Calculated properties

According to HSE06, a film with its surfaces parallel to the (110) planes of MgY2Au (around 8 angstroms thick, outermost gold swapped out for copper) (remark: doubtful) has a DOS within ~0.2 eV of E_F of 0.710 states/eV per atom.

At the HSE06 level, YNi2Al2 (100) [I4/mmm] (slab thickness = 6.0 Å) (remark: doubtful) shows a DOS within ~0.2 eV of E_F of 0.566 states/eV per atom.